crystal	space group	system	functional	remark	result
silicon(IV) sulfide	P42/mnm	donors: 5, acceptors: 5, bias: 0.3, permittivity: 11.7	Kwant, on bands from HSE06 with spin-orbit coupling	with a chosen permittivity of 11.7	tunnelling current at a reverse bias of 0.3 V 5 log₁₀ of A/cm²; tunnelling resistance at zero bias -4.6 log₁₀ of Ω cm²; peak forward tunnelling current 2.9 log₁₀ of A/cm²
Mg2PtO4	Imma	-	Kwant, on bands from HSE06 with spin-orbit coupling	or less	tunnelling current at a reverse bias of 0.3 V -6 log₁₀ of A/cm²